DFT results

[r²SCAN+rVV10] short-circuited SrRuO3/PbTiO3/SrRuO3 (001) capacitor with a tetragonal P4mm film and SrO-terminated electrodes, 17 cation planes thick, ending in TiO2, cubic perovskite SrRuO3 strained to fit the film, abrupt single-domain model, with Zr in place of all the outermost cations at its top interface, polarized toward the top interface, at the interface that the polarization points away from (remark: not checked against measurements): area-normalised count of contacts from film titanium to electrode strontium = 26.6 per nm², shortest contact distance between film Ti and electrode Sr atoms = 3.36 Å, mean separation of film Ti and electrode Sr atoms in contact across the interface = 3.36 Å, area-normalised count of contacts from film lead to electrode strontium = 6.6 per nm², shortest contact distance between film Pb and electrode Sr atoms = 4.04 Å, mean separation of film Pb and electrode Sr atoms in contact across the interface = 4.04 Å